Within DFT-r2SCAN, Sn3O4 (Pnma) is found to have an enthalpy of formation of -1.6 eV per atom.
Cs2TaO3F (Cmmm) was studied in r2SCAN+rVV10, where its enthalpy of formation equals -2.8 eV per atom.
Within r2SCAN+rVV10, CaTl5PbH (P4/nmm) is found to have an enthalpy of formation of -0.2 eV per atom.
Within DFT-r2SCAN, K4NaNb3O10 (Cm) is found to have an enthalpy of formation of -2.5 eV per atom.
HgPb3Sn2 (P-62m) was studied in DFT-r2SCAN, where its enthalpy of formation equals 0.1 eV per atom.
KCuO2 (Cmcm) was studied in DFT-r2SCAN, where its enthalpy of formation equals -1.1 eV per atom.
Ca2GaNbO6 (R3) was studied in DFT-r2SCAN, where its enthalpy of formation equals -3.0 eV per atom.
Li3LuBi2S6 (P-3m1) was studied in r2SCAN+D4, where its enthalpy of formation equals -1.3 eV per atom.
Within r2SCAN+U, Li2CrO3 (Cmc21) is found to have an enthalpy of formation of -2.2 eV per atom.
KGaSnO4 (C2/m) was studied in DFT-r2SCAN, where its enthalpy of formation equals -1.9 eV per atom.
Within DFT-r2SCAN, Cu2As3P (Pc) is found to have an enthalpy of formation of 0.0 eV per atom.
HfTcP (Pnma) was studied in DFT-PBE, where its enthalpy of formation equals -1.0 eV per atom.